DFT (r2SCAN) run on CaSiP2 (P41212), at 600 K finished: ω at 50% κ_ph accumulation = 57 cm⁻¹, ω at 90% κ_ph accumulation = 188 cm⁻¹
DFT (r2SCAN) run on Ag3GeP7 (#11), temp. 600 K finished: ω at 50% κ_ph accumulation = 35 cm⁻¹, ω at 90% κ_ph accumulation = 104 cm⁻¹
DFT (r2SCAN) run on Ca2SiB2O7 (#113), temp. 600 K finished: ω at 50% κ_ph accumulation = 105 cm⁻¹, ω at 90% κ_ph accumulation = 329 cm⁻¹
DFT (r2SCAN) run on C54 TiSi2, temp. 300 K finished: ω at 50% κ_ph accumulation = 158 cm⁻¹, ω at 90% κ_ph accumulation = 287 cm⁻¹
DFT (r2SCAN) run on Cu2ZnSiTeS3 (#8), temp. 600 K finished: ω at 50% κ_ph accumulation = 36 cm⁻¹, ω at 90% κ_ph accumulation = 60 cm⁻¹
DFT (r2SCAN) run on Sc2Se3 (#70), temp. 300 K finished: ω at 50% κ_ph accumulation = 45 cm⁻¹, ω at 90% κ_ph accumulation = 107 cm⁻¹
DFT (r2SCAN) run on double perovskite Gd2ZnTiO6, temp. 300 K finished: ω at 50% κ_ph accumulation = 52 cm⁻¹, ω at 90% κ_ph accumulation = 170 cm⁻¹
r²SCAN+rVV10 run on Ca6P3N (R-3), at 300 K finished: ω at 50% κ_ph accumulation = 47 cm⁻¹, ω at 90% κ_ph accumulation = 134 cm⁻¹
r²SCAN+rVV10 run on BaGa2Se4 (#97), temp. 300 K finished: ω at 50% κ_ph accumulation = 47 cm⁻¹, ω at 90% κ_ph accumulation = 133 cm⁻¹
DFT (r2SCAN) run on ScNbIr2Bi2 (#31), temp. 300 K finished: ω at 50% κ_ph accumulation = 48 cm⁻¹, ω at 90% κ_ph accumulation = 90 cm⁻¹
DFT (r2SCAN) run on CrAsTe (#198), temp. 600 K finished: ω at 50% κ_ph accumulation = 60 cm⁻¹, ω at 90% κ_ph accumulation = 89 cm⁻¹
r²SCAN+rVV10 run on Ho2MgSe4 (#227), temp. 300 K finished: ω at 50% κ_ph accumulation = 29 cm⁻¹, ω at 90% κ_ph accumulation = 74 cm⁻¹
DFT (r2SCAN) run on Ca2NbWN5 (Cmc21), at 300 K finished: ω at 50% κ_ph accumulation = 72 cm⁻¹, ω at 90% κ_ph accumulation = 202 cm⁻¹
DFT (r2SCAN) run on breathing pyrochlore CuInCr4S8, temp. 600 K finished: ω at 50% κ_ph accumulation = 41 cm⁻¹, ω at 90% κ_ph accumulation = 146 cm⁻¹
DFT (r2SCAN) run on pyrochlore Pr2Sn2O7, temp. 600 K finished: ω at 50% κ_ph accumulation = 52 cm⁻¹, ω at 90% κ_ph accumulation = 186 cm⁻¹
DFT (r2SCAN) run on SrCa5S6 (C2/m), at 300 K finished: ω at 50% κ_ph accumulation = 76 cm⁻¹, ω at 90% κ_ph accumulation = 182 cm⁻¹